Computed values

RhSiSr [P4/nmm]
functional: DFT-PBEsol
density of states within about 0.2 eV of the Fermi level: 0.495 states/eV per atom
shear modulus (Hill average): 33.01 GPa
Young's modulus (Hill average): 77.51 GPa
elastic constant C11: 137.9 GPa
elastic constant C12: 50.91 GPa
elastic constant C13: 19.81 GPa